Simulation summary

PET-OMat-S (machine-learned potential) gives Al2 Pd1 Sn2 (P-3m1, trigonal) a volume of 21.8 Å³/atom.